| Compound | Space group | Case | Method | Remark | Result |
|---|---|---|---|---|---|
| AgInBi | F-43m | (110) surface, 7.2 Å film | HSE06 | doubtful | density of states within about 0.2 eV of the Fermi level 0.442 states/eV per atom |
| Ta₂Mo | No. 164 | - | PBEsol | - | density of states within about 0.4 eV of the Fermi level 0.960 states/eV per atom |